DFT results

compound & symmetry & system & method & remark & enthalpy relative to the WC-type phase [meV/atom] \\
\hline
P1 W1 & F-43m & at a pressure of 10 GPa & WC & doubtful: it includes the strain energy of another functional's geometry & 1399 \\